r2SCAN run on HfVB3 [#63] finished: interband ε2 (0.5 eV) = 65, interband ε2 (0.75 eV) = 44, interband ε2 (1 eV) = 36, interband ε2 (1.25 eV) = 31, interband ε2 (1.5 eV) = 27, interband ε2 (2 eV) = 21